[ωB97M-V/SMD//B3LYP-D4] Si–O bond cleavage of SiH(CH3)2–OSiH3 by H3PO4 in aqueous solution (cluster model of a silylated oxide or low-k dielectric film), explicit solvation by 3 extra waters, 1 molar etchant, direct channel, not via an adduct (remark: this method missed its lab check): Gibbs energy barrier at 25 °C (largest rise from the reactants or any minimum reached first) = 88.7 kJ/mol, log10 of the Eyring rate per bond in s⁻¹ (25 °C, 1 mol/L of etchant) = -2.7, log10 of the second-order Eyring rate constant per bond in L mol⁻¹ s⁻¹ (25 °C, dilute limit) = -2.7
[PBE0-D3(BJ)/SMD//B3LYP-D4] the aqueous cleavage of the Ge-O bond of GeH(SiH3)2-OH (a cluster model of SiGe) by acid hydrolysis with H3O⁺, 3 further explicit waters, etchant at 1 mol/L, associative path (remark: this method missed its lab check): Gibbs energy barrier at 25 °C (largest rise from the reactants or any minimum reached first) = 27.4 kJ/mol, log10 of the Eyring rate per bond in s⁻¹ (25 °C, 1 mol/L of etchant) = 8.0
[PBE0-D3(BJ)/SMD//B3LYP-D4] aqueous cleavage of the Hf-N bond of Hf(NH2)3-NHHf(NH2)3 (a cluster model of a nitrogen-rich nitride of Hf) by HF2⁻, 3 additional explicit water molecules, 1 M etchant, pathway in which the metal first binds the incoming group (remark: this method missed its lab check; the metal has fewer neighbors than in many solids, so may react far more easily than its film; the metal may hold too few waters; ωB97M-V's barriers on metals are below measured ones; forms with a further bridge, which can be much lower, were left out): Gibbs energy barrier at 25 °C (largest rise from the reactants or any minimum reached first) = 42.1 kJ/mol, log10 of the Eyring rate per bond in s⁻¹ (25 °C, 1 mol/L of etchant) = 5.4
[ωB97M-V/C-PCM//B3LYP-D4] SiH2(OH)-SnH3 + H2O2 reaction in water (Si–Sn bond oxidation, cluster model of SiGeSn), +3 explicit H₂O, c(etchant) = 1 mol/L, stepwise oxidation, alternative to the most favorable path found (remark: this method missed its lab check): Gibbs energy barrier at 25 °C (largest rise from the reactants or any minimum reached first) = 83.4 kJ/mol
[LC-ωPBE-D3(BJ)/SMD//B3LYP-D4] wet-etch step in which H3PO4 in water breaks the Si-O bond of the SiO2 cluster model Si(OH)3-OSi(OH)3, no further explicit solvent waters, etchant at 1 M, associative alternative path, not the lowest located (remark: this method missed its lab check): Gibbs energy barrier at 25 °C (largest rise from the reactants or any minimum reached first) = 88.8 kJ/mol
[r2SCAN-D4/SMD//B3LYP-D4] SiON wet-etch step in which H2PO4⁻ cleaves the Si-O bond of the model cluster Si(NH2)(OH)2-OSiH3 in water, microsolvated by 3 extra waters, 1 mol/L etchant, associative route, not the most favorable path found (remark: this method missed its lab check): Gibbs energy barrier at 25 °C (largest rise from the reactants or any minimum reached first) = 76.4 kJ/mol
[ωB97M-V/C-PCM//B3LYP-D4] wet-etch step in which H3PO4 in water breaks the Ta-O bond of the Ta2O5 cluster model TaO(OH)2-OTaO(OH)2, 6 additional explicit water molecules, 1 M etchant, pathway in which the metal first binds the incoming group (remark: this method missed its lab check; the metal has fewer neighbors than in many solids, so may react far more easily than its film; the metal may hold too few waters; ωB97M-V's barriers on metals are below measured ones; forms with a further bridge, which can be much lower, were left out): Gibbs energy barrier at 25 °C (largest rise from the reactants or any minimum reached first) = 79.1 kJ/mol, log10 of the Eyring rate per bond in s⁻¹ (25 °C, 1 mol/L of etchant) = -1.1
[ωB97M-V/C-PCM//B3LYP-D4] cleavage by F⁻ ion in water of the Si-O bond linking Si(CH2CH2CF3)(CH3)2 and OSiH3 in a cluster model of a silylated oxide or low-k film, 3 added explicit waters, c(etchant) = 1 mol/L, along the associative path (remark: this method missed its lab check): Gibbs energy barrier at 25 °C (largest rise from the reactants or any minimum reached first) = 81.3 kJ/mol, log10 of the Eyring rate per bond in s⁻¹ (25 °C, 1 mol/L of etchant) = -1.4
[LC-ωPBE-D3(BJ)/SMD//B3LYP-D4] cleavage of the Si-N bond in SiF3-NHSiH3 (a Si3N4 model cluster) by aqueous F⁻, microsolvated by 6 extra waters, 1 mol/L etchant, associative route, not the most favorable path found (remark: this method missed its lab check; ωB97M-V's Si-N barriers are far below those from measured etch rates): Gibbs energy barrier at 25 °C (largest rise from the reactants or any minimum reached first) = 26.3 kJ/mol
[PBE0-D3(BJ)/SMD//B3LYP-D4] Si–O bond-breaking reaction of water with SiF3-OSiH3 (a cluster mimicking SiO2) promoted by H2PO4⁻(aq), 3 added explicit waters, c(etchant) = 1 mol/L, along the associative path (remark: this method missed its lab check; another of the molecules may react from a side branch more easily): Gibbs energy barrier at 25 °C (largest rise from the reactants or any minimum reached first) = 44.6 kJ/mol, log10 of the Eyring rate per bond in s⁻¹ (25 °C, 1 mol/L of etchant) = 5.0
[LC-ωPBE-D3(BJ)/SMD//B3LYP-D4] B-O cleavage by aqueous OH⁻ etchant in a B(OH)2-OSi(OH)3 cluster model of BSG (borosilicate glass), 4 added explicit waters, c(etchant) = 1 mol/L, along the associative path (remark: this method missed its lab check): Gibbs energy barrier at 25 °C (largest rise from the reactants or any minimum reached first) = 44.2 kJ/mol, log10 of the Eyring rate per bond in s⁻¹ (25 °C, 1 mol/L of etchant) = 5.1
[ωB97M-V/SMD//B3LYP-D4] HF-induced Ge-Ge bond breaking in Ge(OH)2F-GeH3 (a germanium cluster model) in water, 3 added explicit waters, c(etchant) = 1 mol/L, along the associative path (remark: this method missed its lab check; ωB97M-V's barriers for Ge and SiGe are far above those from measured etch rates): Gibbs energy barrier at 25 °C (largest rise from the reactants or any minimum reached first) = 175.3 kJ/mol, log10 of the Eyring rate per bond in s⁻¹ (25 °C, 1 mol/L of etchant) = -17.9, log10 of the second-order Eyring rate constant per bond in L mol⁻¹ s⁻¹ (25 °C, dilute limit) = -17.9
[PBE0-D3(BJ)/SMD//B3LYP-D4] wet-chemical oxidation of the Si-Si bond in the native-oxide-on-silicon model cluster SiH(OSiH3)(SiH3)-SiH3 by aqueous H2O2 containing HCl, 3 extra waters included explicitly, relative to the preassociated etchant at 1 M, single-step oxidation path (remark: this method missed its lab check): Gibbs energy barrier at 25 °C (largest rise from the reactants or any minimum reached first) = 107.1 kJ/mol, log10 of the Eyring rate per bond in s⁻¹ (25 °C, 1 mol/L of preassociated etchant) = -6.0
[ωB97M-V/C-PCM//B3LYP-D4] OH⁻-mediated Si–O bond breaking with N(CH3)4⁺ participation in the SiO2 model compound Si(OSiH3)(OH)F-OSiH3 in water, with 3 extra water molecules treated explicitly, 1 mol L⁻¹ preassembled etchant, via an associative pathway (remark: this method missed its lab check): Gibbs energy barrier at 25 °C (largest rise from the reactants or any minimum reached first) = 52.8 kJ/mol, log10 of the Eyring rate per bond in s⁻¹ (25 °C, 1 mol/L of preassociated etchant) = 3.5
[ωB97M-V/C-PCM//B3LYP-D4] the aqueous cleavage of the Si-O bond of SiF3-OZr(OH)3 (a cluster model of a silicate of Zr) by F⁻, 3 further explicit waters, etchant at 1 mol/L, associative path (remark: this method missed its lab check; the metal has fewer neighbors than in many solids, so may react far more easily than its film; the metal may hold too few waters; forms with a further bridge, which can be much lower, were left out): Gibbs energy barrier at 25 °C (largest rise from the reactants or any minimum reached first) = 41.9 kJ/mol, log10 of the Eyring rate per bond in s⁻¹ (25 °C, 1 mol/L of etchant) = 5.4
[PBE0-D3(BJ)/SMD//B3LYP-D4] HF2⁻-mediated Ge–Si bond breaking with NH4⁺ participation in the SiGe model compound GeH(SiH3)2-SiH3 in water, 3 more waters included explicitly, 1 mol dm⁻³ etchant with its components already associated, proceeds directly with no adduct (remark: this method missed its lab check; ωB97M-V's barriers for Ge and SiGe are far above those from measured etch rates): Gibbs energy barrier at 25 °C (largest rise from the reactants or any minimum reached first) = 180.0 kJ/mol, log10 of the Eyring rate per bond in s⁻¹ (25 °C, 1 mol/L of preassociated etchant) = -18.7